Q: What does ωB97M-V//ωB97X-D3(BJ) give for the gas-phase ligand exchange Ti(CH3)2Cp2 + AlCl3 → Ti(CH3)2CpCl + AlCpCl2 (remark: not checked against measurements)?
A: The reaction enthalpy at 298 K is 28.9 kJ/mol, the Gibbs energy of reaction at 100 °C and 1 bar is 9.5 kJ/mol, the Gibbs energy of reaction at 200 °C and 1 bar is 4.5 kJ/mol, the Gibbs energy of reaction at 300 °C and 1 bar is -0.6 kJ/mol and the Gibbs energy of reaction at 400 °C and 1 bar is -5.7 kJ/mol.